First-principles data

According to PBEsol, Ir2AgCuAl2 (P4mm, #99) has an energy of formation of -0.35 eV/atom. According to HSE06, V2Mo2O7 (C2/m, #12) has a largest spin moment on one atom of 1.866 μB. At the r2SCAN level, Ag3TlZrS4 (P-43m) (-1% biaxial strain in the (001) plane) shows a hole mass (harmonic mean over directions) of 0.806 m_e, an energy relative to the unstrained cell of 1.170 meV/atom and a mean in-plane stress, positive in tension of -0.653 GPa. At the HSE06 level, BaIrRhO6 (P312, #149) (external pressure of 4 GPa) (remark: doubtful) shows a computed band gap of 0.27 eV.